Formula; Functional; Remark; Thermochemical threshold energy at 0 K [eV]
gas-phase ion-pair dissociation e⁻ + GaFCl → GaF⁺ + Cl⁻ + e⁻; B2GP-PLYP-D3(BJ)//ωB97X-D3(BJ); not checked against measurements; 8.85